DFT results

With OFR2, we obtain for monoclinic Be$_4$TeS$_3$ (#6) a calculated band gap of 1.91 eV.